| Crystal | Theory | net magnetization [μB per atom] |
|---|---|---|
| Ta2AlC MAX phase | r²SCAN+rVV10 | 0.00 |